Computed values

Q: What does r2SCAN give for TaW2Mo5 (space group P4/mmm)?
A: The ΔE_f is -0.08 eV/atom.

Q: What does LDA give for Au3Ga (space group Pnma) (remark: doubtful: it includes the strain energy of another functional's geometry)?
A: The ΔE_f is -0.10 eV/atom.